When the (10-10) surface of SrNiCu2Ga4 (space group R-3m) (4.7 Å slab) is calculated with BEEF-vdW, the electron work function is 3.88 eV.